Simulation summary

With PET-MAD-S 1.6 (machine-learned potential), we obtain for a neutral As antisite on the Ta site (next to 2 As and 4 P) in Ta₂AsP (Imm2) (pure-element reservoirs, 36-atom supercell) a ΔE_f of 3.37 eV.

Calculations on NiFe₄ (Fmmm) with EAM (force field) yield a bulk modulus of 181 GPa. Experiment gives Fe0.8Ni0.2 (alloy, ε (hcp), P63/mmc) a bulk modulus of 171.8 GPa (high-pressure phase, extrapolated to zero pressure, diamond-anvil XRD).

Calculations on Zn substituting for Al (4-fold site) in Al4GeO8 (C2/m) (25% Zn) with mBJ yield a total spin magnetic moment of the cell of 1 Bohr magnetons and a max. atomic spin moment m_s of 0.727 Bohr magnetons.

Calculations on BiSb₃STeSe₄ (Cm) with PBE+D3(BJ) yield an E_form of -0.25 eV per atom.

Calculations on NbW3S2Se6 (P3m1) with r2SCAN+D3(BJ) yield a mean density of states in a window of roughly ±0.4 eV centred on E_F of 0.218 states/eV per atom.

Calculations on VNbO₅(010) (Cm) (3.7 Å thick film) with HSE06 yield a calculated energy gap of 3.81 eV.

Calculations on a neutral vacant Si site in Si₄Ge₃C (P-43m) (calculated in a cell of 32 atoms) with LDA yield a mean density of states in a window of roughly ±0.4 eV centred on E_F of 0.245 states/eV per atom.

With PBE, we obtain for FeSi-type cobalt monogermanide(001) (4.6 Å thick film) a ⟨d_NN⟩ of 2.351 Å, a distance between the top and bottom atomic planes of the slab of 3.055 Å and a minimum interatomic distance of 2.320 Å.

With r²SCAN, we obtain for Bi substituting for Ti in natisite-type lithium titanium silicate (1 of 4 replaced) a calculated widest band gap in the vicinity of the Fermi level of 1.474 eV and a calculated energy gap between occupied and unoccupied states of 0.417 eV.

Calculations on Al₂InN₃ (Cmc2₁) with r²SCAN yield a bulk modulus of 184 GPa.

With PBE0@PBE, we obtain for AlInS₃(11-20) (R3c) (9.4 Å thick film) an IP of 7.23 eV.

Calculations on a neutral Ir antisite on the In site (12-fold site) in In₅IrLa (P4/mmm) (calculated in a cell of 28 atoms) with PBE yield a mean density of states in a window of roughly ±0.4 eV centred on E_F of 0.425 states/eV per atom.

With PBE, we obtain for InAg(100) (C2/m) (12.2 Å thick film) (remark: doubtful) a mean density of states in a window of roughly ±0.2 eV centred on E_F of 0.323 states/eV per atom.

Calculations on the (10-10) surface of α-LiAlO2 (R-3m) (8.2 Å film) with PW91 (remark: doubtful: it includes the strain energy of another functional's geometry) yield a surface energy γ of 3.37 J/m^2.

With PET-OMat-S (machine-learned potential), we obtain for VTiGe₂Si₂ (F222) a volume per atom of 14.5 Å3/atom.

With SevenNet-l3i5 (machine-learned potential), we obtain for AgCoAs₂(11-20) (P-3m1) (5.7 Å thick film) a surface energy γ of 0.89 J/m^2.